{"formula": "GaZn₄Rh", "sg": "C2/c", "xc": "DFT-r2SCAN", "abs. cross section per particle volume (small sphere in water, 400–700 nm) [μm²/μm³]": 11, "abs. cross section per particle volume (small sphere in water, 700–1350 nm) [μm²/μm³]": 3.9}
{"formula": "Mn₂ScGe₂", "sg": "I4/mmm", "xc": "DFT-r2SCAN", "abs. cross section per particle volume (small sphere in water, 400–700 nm) [μm²/μm³]": 14, "abs. cross section per particle volume (small sphere in water, 700–1350 nm) [μm²/μm³]": 5.8}
{"formula": "AuTa₈", "sg": "I4/mmm", "xc": "DFT-r2SCAN", "abs. cross section per particle volume (small sphere in water, 400–700 nm) [μm²/μm³]": 15, "abs. cross section per particle volume (small sphere in water, 700–1350 nm) [μm²/μm³]": 4.1}
{"formula": "La₃BaS₄", "sg": "P6₃/mmc", "xc": "r2SCAN+rVV10", "abs. cross section per particle volume (small sphere in water, 400–700 nm) [μm²/μm³]": 25, "abs. cross section per particle volume (small sphere in water, 700–1350 nm) [μm²/μm³]": 28}
{"formula": "Sr2IrPt3Sb4", "sg": "P-4m2", "xc": "DFT-r2SCAN", "abs. cross section per particle volume (small sphere in water, 400–700 nm) [μm²/μm³]": 24, "abs. cross section per particle volume (small sphere in water, 700–1350 nm) [μm²/μm³]": 6.5}
{"formula": "Sn₄Pd₂Ba₃", "sg": "C2/m", "xc": "DFT-r2SCAN", "abs. cross section per particle volume (small sphere in water, 400–700 nm) [μm²/μm³]": 20, "abs. cross section per particle volume (small sphere in water, 700–1350 nm) [μm²/μm³]": 7.1}
{"formula": "Y3Rh2PtSn3", "sg": "P-62m", "xc": "DFT-r2SCAN", "abs. cross section per particle volume (small sphere in water, 400–700 nm) [μm²/μm³]": 13, "abs. cross section per particle volume (small sphere in water, 700–1350 nm) [μm²/μm³]": 4.4}
{"formula": "Cu₃Mg₂Sc", "sg": "P4/mmm", "xc": "DFT-r2SCAN", "abs. cross section per particle volume (small sphere in water, 400–700 nm) [μm²/μm³]": 27, "abs. cross section per particle volume (small sphere in water, 700–1350 nm) [μm²/μm³]": 3.6}
{"formula": "Ba2NiCuP2", "sg": "P-6m2", "xc": "DFT-r2SCAN", "abs. cross section per particle volume (small sphere in water, 400–700 nm) [μm²/μm³]": 19, "abs. cross section per particle volume (small sphere in water, 700–1350 nm) [μm²/μm³]": 11}
{"formula": "Cu₂ZrSc₃", "sg": "P4mm", "xc": "DFT-r2SCAN", "abs. cross section per particle volume (small sphere in water, 400–700 nm) [μm²/μm³]": 22, "abs. cross section per particle volume (small sphere in water, 700–1350 nm) [μm²/μm³]": 6.0}
{"formula": "Ag₆PdCa₂", "sg": "C2/m", "xc": "DFT-r2SCAN", "abs. cross section per particle volume (small sphere in water, 400–700 nm) [μm²/μm³]": 41, "abs. cross section per particle volume (small sphere in water, 700–1350 nm) [μm²/μm³]": 3.4}
{"formula": "SrIrPtGa2", "sg": "P4/nmm", "xc": "DFT-r2SCAN", "abs. cross section per particle volume (small sphere in water, 400–700 nm) [μm²/μm³]": 21, "abs. cross section per particle volume (small sphere in water, 700–1350 nm) [μm²/μm³]": 5.3}